Computed values

compound, symmetry, case, functional, remark, result
As3 Ga5 Se3, "Pmm2, orthorhombic", "Se-on-Ga antisite defect (SeGa), site 2h at 0.5 0.17 0.5", DD-RSH-CAM, further charges may be stable, trap level E_t − E_v (3+/1+) 0.20 eV; trap depth E_c − E_t (3+/1+) 1.49 eV; trap level E_t − E_v (1+/0) 0.61 eV; trap depth E_c − E_t (1+/0) 1.08 eV; trap level E_t − E_v (0/1−) 0.74 eV; trap depth E_c − E_t (0/1−) 0.96 eV
Sc0.5Ti0.5Te, P63/mmc, random alloy, r2SCAN+rVV10, -, mixing enthalpy ΔH_mix -8.4 meV/atom; solid-solution interaction parameter W -0.067 eV per shared site; volumetric mass density 5.97 g/cm3; relative volume deviation from Vegard's law 0.9 %
Sr2CaAg2, P4/mbm, "(110) surface, ending in Sr over Ag", r2SCAN, -, work function 2.8 eV
Bi2 O7 Y2(0 0 1) surface, "P2_1, monoclinic", "O-terminated, with Bi beneath, from the bulk band edges", r2SCAN, -, ionization potential (IP) 5.9 eV
calcium metagermanate (CaGeO3), "I4_1/a, tetragonal", "Ge-site vacancy (VGe), site 4b at 0 0.25 0.62, in the growth that favours it most", r2SCAN with HSE06 band edges, -, defect formation energy of the +2 charge state for E_F at the valence band edge 2.38 eV; defect formation energy of the +1 charge state for E_F at the valence band edge 3.82 eV; defect formation energy of the 0 charge state for E_F at the valence band edge 5.49 eV; defect formation energy of the -1 charge state for E_F at the valence band edge 7.70 eV; defect formation energy of the -3 charge state for E_F at the valence band edge 12.11 eV; defect formation energy of the -4 charge state for E_F at the valence band edge 15.26 eV
Ba1 Sb2 Zn2(1 0 0) surface, "Pnma, orthorhombic", "Ba-terminated, with Sb beneath", r2SCAN+rVV10, -, directionally averaged tensile surface stress 0.0 N/m
As4 Ca3 Cu2 Zn2(0001) surface, "P-3m1, trigonal", "Zn-terminated, with As beneath", r2SCAN, -, outward relaxation of surface Zn atoms relative to the slab center -0.26 angstrom
chalcopyrite magnesium silicon arsenide, -, "neutral Mg-site vacancy (VMg), Mg-rich", r2SCAN, -, formation energy 3.6 eV
La3In5, Cmcm, "(110) surface, ending in half a plane of In over La", r2SCAN, -, outward relaxation of surface In atoms relative to the slab center -0.38 angstrom
As4 Be1 Cd1 Si2(1 0 1) surface, "I-4, tetragonal", "Cd-terminated, with As beneath, from the bulk band edges", HSE06, -, ionization potential (IP) 5.2 eV
wurtzite gallium nitride, "P6_3mc, hexagonal", Al–C defect pair (AlGa–CN), r2SCAN, -, trap level E_t − E_v (3+/0) -0.48 eV; trap level E_t − E_v (0/1−) 0.44 eV
Mn1 Se4 Zn3(0 0 1) surface, "I-42m, tetragonal", "terminated by half a layer of Zn, with 2 Se beneath, from the bulk band edges", r2SCAN, -, ionization potential (IP) 5.6 eV
N1 Ta3 Zn2, "P4_132, cubic", "neutral N-site vacancy (VN), N-rich", r2SCAN, -, formation energy 4.0 eV
β-silicon nitride, -, Hf–O defect pair (Hf_Si–O_i), HSE06, -, binding energy (isolated defects minus complex) for Hf_Si^0 + O_i^0 -> (Hf_Si-O_i)^0 1.01 eV
metavariscite-type InPO4·2H2O(1 1 -1) surface, -, "terminated by half a layer of H, with H (out of O2H), 2 O (out of O2H), half a layer of H and 3 O beneath", r2SCAN, -, E_surf 0.5 J m-2
rhombohedral BiAlO3, -, "neutral Al-site vacancy (VAl), Al-rich", r2SCAN, -, formation energy 10.9 eV